2H-AlN, Ga atom occupying an Al lattice site neighboring the N vacancy | HSE06 (remark: at or just beyond a band edge in HSE06) | transition level ε(3−/2−) measured from the VBM: 5.83 eV | transition level ε(3−/2−) measured down from the CBM: -0.23 eV
HfTiPd2Cu2In2 (space group P-4m2), (001) surface, ending in half a plane of PdCu over TiIn | r²SCAN | work function: 4.40 eV
orthorhombic Ga4LaNaS8 (space group No. 70), Zr atom occupying a La lattice site, site 8a at 0.12 0.12 0.12 | r²SCAN with HSE06 band edges | free-to-bound emission linewidth at 300 K (hole capture in charge state 0): 0.32 eV
SnGe2As3 (space group C2/m) | r²SCAN+rVV10 | calculated smallest direct gap: 0.25 eV | calculated Eg (with SOC): 0.25 eV
rhombohedral K2ZrB2O6 (space group No. 166), Zr vacancy, in the growth that favours it most | r²SCAN with HSE06 band edges | defect formation energy at the valence band maximum (q = -2): 10.35 eV | defect formation energy at the valence band maximum (q = -3): 12.23 eV | defect formation energy at the valence band maximum (q = -4): 15.16 eV
tetragonal RuFe3Sr4O12 (space group No. 123) | r²SCAN | magnetic moment: 0.50 μB per atom
triclinic CaZnFeAs2O10 (010) surface (space group No. 2), top layer Ca (out of CaFe), then O, from the bulk band edges | r²SCAN+U | electron affinity (EA): 4.84 eV
hexagonal AlMnGd3S7 (12-30) surface (space group No. 173), top layer 2 S, then S, from the bulk band edges | HSE06 | electron affinity (EA): 3.78 eV
Ca2Pt2Ag (space group Immm), (101) surface, ending in half a plane of Ag over Ca | r²SCAN | surface relaxation Δz of the outer Ag atoms (relative to the slab center, outward positive): -0.18 angstrom
monoclinic FeTi2Si2 (20-1) surface (space group No. 12), top layer Ti, then Si, Ti and Si | r²SCAN | work function: 3.92 eV
Mg6TiO8 (space group Fm-3m), interstitial O | r²SCAN with HSE06 band edges | number of unpaired electrons (q = +3): 1 | number of unpaired electrons (q = +2): 0.00 | number of unpaired electrons (q = +1): 1 | number of unpaired electrons (q = 0): 0.00 | number of unpaired electrons (q = -1): 1 | number of unpaired electrons (q = -2): 0.00
double perovskite Ba2ScTaO6 (space group Fm-3m), F on O's site, in the growth that favours it most | r²SCAN with HSE06 band edges (remark: further charges may be stable) | defect formation energy at the valence band maximum (q = +1): -3.29 eV | defect formation energy at the valence band maximum (q = 0): 1.36 eV